Computed values

With DFT-r2SCAN, we obtain for Au2O3 (space group Fdd2) an a-axis hole mass m_h,a of 2.0 mₑ, an effective mass of holes in the b direction of 2.4 mₑ and a hole effective mass along the c axis of 3.8 mₑ. With r²SCAN+U, we obtain for MgMn2P2O8F2 (space group P1) an effective hole mass at 19 degrees from the direction perpendicular to the a–c plane of 2.4 mₑ, a hole effective mass at 11° from [101] of 9.3 mₑ and a hole effective mass at 8° from [1−1−1] of 16 mₑ. With DFT-r2SCAN, we obtain for Sc2Cu2Sr3O5Se2 (space group I4/mmm) a hole effective mass in the ab plane of 0.79 mₑ. Calculations on Sn3Ba4O10 (space group I4/mmm) with DFT-r2SCAN yield a hole effective mass in the ab plane of 4.2 mₑ and a hole effective mass along the c axis of 4.2 mₑ.